Formula, Symmetry, Case, Theory, Remark, Work function [eV]
Cu₃Si, P6₃/mmc, "(0001) surface, 6.1 Å film", DFT-LDA, doubtful, 5.20
schreibersite (NiFe₂P), -, "(110) surface, 12.5 Å film", DFT-LDA, -, 4.89
VCr, Cmmm, "(010) surface, 8.3 Å film", r²SCAN, -, 4.97
TeSe₂, -, "Ta_{Te} center in a sheet, 1 in 16", SCAN+rVV10, doubtful, 4.91